compound & space group & functional & result \\
\hline
Li$_{5}$NIBr & Imm2 & HSE06 & theoretical direct band gap 3.55 eV; theoretical band gap including spin-orbit coupling 3.38 eV; theoretical direct band gap with SOC 3.54 eV \\
Sn$_{2}$Sc$_{6}$O & P$\bar{3}$m1 & r²SCAN & CIELAB lightness 72; a* 0.00; CIELAB b* (+ yellow, − blue) 5; C* value in CIELAB color space 5 \\
cerium pentaphosphate & P1 & r²SCAN+U & net magnetic moment μ 0.05 μB/atom \\
InCuBi$_{2}$Se$_{5}$ & Cmc2$_{1}$ & r²SCAN+rVV10 & mean Bader atomic volume of bismuth 25.2 Å^3; mean Bader atomic volume of copper 14.2 Å^3; mean Bader atomic volume of indium 17.7 Å^3; mean Bader atomic volume of selenium 29.1 Å^3 \\
W$_{4}$V$_{5}$Ta & P4/mmm & r²SCAN & formation energy -0.06 eV atom⁻¹ \\
AlPt$_{4}$Y & Cmmm & r²SCAN & ⟨ε$_{2}$^inter⟩ (800–2500 nm) 46 \\
Ga$_{4}$InMg$_{2}$ & P1 & r²SCAN & cell volume per atom 20.2 Å3/atom \\
RhMnGe & P$\bar{6}$2m & r²SCAN with spin–orbit coupling & magnetocrystalline anisotropy K -0.89 MJ/m³; magnetic anisotropy ΔE -0.25 meV per magnetic atom; net spin magnetization 1.06 T \\
CdRb$_{2}$SbH & P2$_{1}$/m & r²SCAN+rVV10 & VB1–VB2 splitting 0.00 eV \\
BaGa2GeO6 & C2/c & r²SCAN & barium 5p occupation number per atom 5.9; centre of gravity of the occupied Ba 5p states with respect to the top of the valence band -10.00 eV; gallium 4s occupation number per atom 0.5; centre of gravity of the occupied Ga 4s states with respect to the top of the valence band -5.47 eV; gallium 4p occupation number per atom 0.8; centre of gravity of the occupied Ga 4p states with respect to the top of the valence band -3.01 eV \\
La$_{8}$As$_{4}$PSe$_{3}$ & R$\bar{3}$m & r²SCAN+rVV10 & optical reflectivity R at 450 nm 28 %; optical reflectivity R at 550 nm 29 %; optical reflectivity R at 633 nm 25 %; optical reflectivity R at 650 nm 24 % \\
MnNa$_{2}$Se$_{2}$ & Ibam & r²SCAN+rVV10 & net magnetic moment μ 0.00 μB/atom \\